B3 AlSb, O interstitial (O_i), charge -2 by HSE06 → O–Sb distance (4th to 6th nearest Sb atoms) 3.38 Å, radial spring constant between oxygen and the 4th to 6th closest antimony atoms 1.0 eV/Å²